Task: estimate the transition-state theory on optB88-vdW//r2SCAN+rVV10 result for (benzene)(1,3-cyclohexadiene)ruthenium adsorbed on a full inhibitor layer of (dimethylamino)trimethylsilane (bound by SiMe3(NMe2) + H* → SiC3H9* + C2H7N; 2.8 per nm²), less one molecule per cell, on a-SiO2 with an OH site density of 4.1 sites/nm² (1.45 nm² surface unit cell) (remark: not checked against measurements; one patch of a glass that a learned potential made; the slab has a lower form; with estimated vibrations).
Answer: Arrhenius activation energy for molecular desorption (250 °C) 0.80 eV, base-10 logarithm of the rate constant for desorption of the intact molecule in s⁻¹ at 150 °C 8.4, base-10 logarithm of the rate constant for desorption of the intact molecule in s⁻¹ at 250 °C 10.2 and base-10 logarithm of the rate constant for desorption of the intact molecule in s⁻¹ at 350 °C 11.4